IGZO (InGaZnO$_{4}$) [P2/m], Ag dopant on a Ga site, ordered cation arrangement, net magnetization 1 μB (q = -1), 0 μB (q = -2)
functional: DFT-HSE06
remark: from an extrapolated curve; such barriers missed their lab check, and real ones can be far lower
classical h⁺ capture barrier (CCD curve crossing, q$_{initial}$ = -2): 0.57 eV

Ru(Me-amd)2(CO)2 adsorbed on Ru(0001) precovered with 12.6 Si per nm², 1.59 nm² cell, Me-amd: N,N'-dimethylacetamidinate
functional: rev-vdW-DF2
remark: this method missed its lab check on clean surfaces; the surface itself rearranges; an adsorbed state may be short-lived; the layer has a lower arrangement that the search missed; the search may have missed a lower arrangement of the layer; it binds differently on the clean surface
change in adsorbate binding energy from the clean surface (positive = weakened, negative = strengthened): 2.75 eV